formula	symmetry	case	functional	remark	result
Mg2ZnS3	No. 9	p-type carriers	HSE06 + SOC	-	highest power factor over relaxation time (300 K) 22 ×10¹⁰ W/(m K² s); highest power factor over relaxation time (600 K) 52 ×10¹⁰ W/(m K² s); highest power factor over relaxation time (900 K) 71 ×10¹⁰ W/(m K² s)
NaErS2	No. 166	-	DFT-r2SCAN	-	vibrational free energy (50 K) 33 meV/atom; vibrational free energy (100 K) 30 meV/atom; vibrational free energy (200 K) 13 meV/atom; vibrational free energy (298 K) -15 meV/atom; vibrational free energy (600 K) -143 meV/atom; vibrational free energy (1000 K) -372 meV/atom
BaCa2Se3	P-3m1	at 300 K	r2SCAN+rVV10	-	lattice thermal conductivity 5.0 W/(m K); isotopically pure lattice thermal conductivity 5.3 W/(m K); lattice thermal conductivity in 100 nm grains 3.6 W/(m K); lattice thermal diffusivity 3.6 mm²/s; isochoric heat capacity 1.38 MJ/(m³ K); heat capacity weighted anharmonic linewidth percent of frequency 1.1
Ca3BCNCl2	Pnma	-	DFT-r2SCAN	-	mean on site force constant (Ca) 104 N/m; mean on site force constant (B) 487 N/m; mean on site force constant (C) 290 N/m; mean on site force constant (N) 330 N/m; mean on site force constant (Cl) 58 N/m
KCo(HCO2)3	No. 182	-	r2SCAN+U	-	highest phonon frequency 3034 cm-1
BaCo2V2O8	No. 142	T/K = 300	r2SCAN+U	-	frequency below which heat is carried (50%) 50 cm-1; frequency below which heat is carried (90%) 187 cm-1
HgBeO2	I-42d	-	DFT-r2SCAN	has imaginary modes; without LO-TO splitting	highest zone-center phonon 693 cm-1
CdI2-type ZrSe2	-	-	HSE06 + SOC	-	undoped Seebeck coefficient (a, 600 K) -191 μV/K; undoped Seebeck coefficient (a, 900 K) -140 μV/K; undoped Seebeck coefficient (c, 600 K) 558 μV/K; undoped Seebeck coefficient (c, 900 K) 429 μV/K
Li2SeO4	No. 148	-	DFT-r2SCAN	-	isochoric specific heat at 298 K 0.780 J/(g K)
sulvanite Cu3VS4	No. 215	-	DFT-r2SCAN	-	mean phonon frequency (Cu) 143 cm-1; mean phonon frequency (V) 323 cm-1; mean phonon frequency (S) 284 cm-1
ZnAlPS	R3m	holes	r2SCAN + SOC	-	highest power factor over relaxation time (300 K) 11 ×10¹⁰ W/(m K² s); highest power factor over relaxation time (600 K) 32 ×10¹⁰ W/(m K² s); highest power factor over relaxation time (900 K) 59 ×10¹⁰ W/(m K² s)
VSb(PO4)2	No. 11	T/K = 600	r2SCAN+U	-	lattice thermal conductivity within one 100 nm grain (a) 1.4 W/(m K); lattice thermal conductivity within one 100 nm grain (b) 1.9 W/(m K); lattice thermal conductivity within one 100 nm grain (c) 1.8 W/(m K)
6H-RbZnF3	-	T/K = 300	DFT-r2SCAN	-	frequency below which heat is carried in 100 nm grains (50%) 54 cm-1; frequency below which heat is carried in 100 nm grains (90%) 167 cm-1
CsCl-type CsAu	No. 221	-	HSE06 + SOC	-	undoped Seebeck coefficient with scattering by density of states (600 K) 754 μV/K; undoped Seebeck coefficient with scattering by density of states (900 K) 490 μV/K
Ba2Cd2As3	No. 12	conduction electrons	HSE06 + SOC	-	Seebeck coefficient at 300 K (doping 1e+18 per cm³) -423 μV/K; Seebeck coefficient at 300 K (doping 1e+19 per cm³) -236 μV/K; Seebeck coefficient at 300 K (doping 1e+20 per cm³) -80 μV/K; Seebeck coefficient at 300 K (doping 1e+21 per cm³) -8 μV/K
Sc2TeSe2	No. 71	p-type carriers	r2SCAN + SOC	The undoped crystal's own electrons and holes change the coefficient by 10 μV/K or more up to 10¹⁸ per cm³ at 900 K, and the second set's often at heavier doping and lower temperature too. Those values hang on the gap, and on giving electrons and holes the same relaxation time. r2SCAN usually makes a gap too narrow. HSE06 gives these bands a gap of 1.16 eV	Seebeck coefficient at 300 K (doping 1e+18 per cm³) 336 μV/K; Seebeck coefficient at 300 K (doping 1e+19 per cm³) 155 μV/K; Seebeck coefficient at 300 K (doping 1e+20 per cm³) 60 μV/K; Seebeck coefficient at 300 K (doping 1e+21 per cm³) 40 μV/K
Hf3Ge	P42/n	Hf 4f core level, reference: hafnium, in space group 194	DFT-r2SCAN	-	binding energy from the Fermi level 13.94 eV; binding energy shift -0.26 eV; initial state part of the shift -0.26 eV; screening part of the shift 0.01 eV
MnCr2Se2S2	No. 216	T/K = 300	DFT-r2SCAN	-	cubic forces at classical thermal displacements percent of harmonic 17; four phonon percent of heat carrying phonons scattering 4; tunnelling percent of conductivity 2
ZnTiF6	No. 148	-	DFT-r2SCAN	-	Frohlich binding (hole) 468 meV; Frohlich binding (electron) 851 meV
FePdPt2O6	No. 65	-	r2SCAN+U	-	highest phonon frequency 742 cm-1; highest longitudinal phonon frequency at gamma 723 cm-1; mean phonon frequency 393 cm-1; Debye temperature of the mean phonon frequency 754 K; widest phonon gap 0 cm-1; zero point energy 73.1 meV/atom
Hg2OCl	No. 15	-	DFT-r2SCAN	-	mean phonon frequency (Hg) 85 cm-1; mean phonon frequency (O) 388 cm-1; mean phonon frequency (Cl) 139 cm-1
Nb2O3	No. 15	-	DFT-r2SCAN	-	nearest neighbours (Nb–O) 2.06 Å
ScGeMoO6	No. 102	-	r2SCAN+U	-	vibrational free energy (50 K) 74 meV/atom; vibrational free energy (100 K) 73 meV/atom; vibrational free energy (200 K) 67 meV/atom; vibrational free energy (298 K) 54 meV/atom; vibrational free energy (600 K) -20 meV/atom; vibrational free energy (1000 K) -173 meV/atom
BaCa(SO4)2	P-3m1	electrons	r2SCAN + SOC	-	highest power factor over relaxation time (300 K) 3.4 ×10¹⁰ W/(m K² s); highest power factor over relaxation time (600 K) 9.4 ×10¹⁰ W/(m K² s); highest power factor over relaxation time (900 K) 16 ×10¹⁰ W/(m K² s)